DFT results

* Ag2In2Te3Se (space group Pc): HSE V/N 32.7 A^3/atom
* Ti12CO3N2 (space group Cmm2), at p = 10 GPa: r²SCAN+rVV10 V/N 11.8 A^3/atom
* V2WMo2 (space group R-3m): PET-OMat-S (machine-learned potential) V/N 14.9 A^3/atom
* Mn2CrTiS6 (space group R3): r²SCAN (remark: not the ground state) formation energy from the elements -1.12 eV per atom
* Co2PtPd (space group P4/mmm), FM state: r²SCAN computed energy band gap 0.00 eV
* MgZrTe2 (space group P6_3/mmc): r²SCAN bulk elastic modulus 69 GPa
* CoPtNi6 (space group P-6m2): rMS-RPBEl magnetic moment 0.77 μ_B/atom
* Ga2Se2Te (space group I4_1md), +1.5% biaxial (001) strain at constant perpendicular cell length: GW (G₀W₀@HSE06) computed lowest direct band-gap energy E_dir 3.209 eV
* Ni4Au3 (space group I4/mmm), FM state: GGA-PBEsol V/N 13.3 A^3/atom
* CuInSnTe4 (space group I-4): MACE-MPA-0 (machine-learned potential) lowest Γ-point phonon frequency excluding acoustic modes (imaginary reported as negative) 47.56 cm⁻¹
* ZrSnSe2S2 (space group P-4), +2.4% biaxial strain in the (110) plane: r²SCAN E(ε) − E(0) 2.795 meV atom⁻¹, direction-averaged in-plane stress σ_ip (positive for tension) 0.639 GPa
* Cu7PtIn (space group Imm2): MACE-MPA-0 (machine-learned potential) formation energy from the elements -0.06 eV per atom
* La2Rh3Al (space group R-3m): r²SCAN formation energy from the elements -0.89 eV per atom
* CsScMnCl6 (space group P312), using the CsScMnBr6 cell parameters: HSE maximum site-projected spin moment 4.610 Bohr magnetons
* C18H16Cl2N4O2Te2 (space group P-1): HSE06+D3 mass density 1.984 g/cm3, ⟨d_NN⟩ 1.197 Å, a 6.411 Å, lattice parameter b 8.871 Å, c-axis length 9.543 Å, mean radius of the first coordination shell around the tellurium site 2.061 Å
* V3IrNi3Si5 (space group R3m): GGA-PBEsol magnetic moment 0.08 μ_B/atom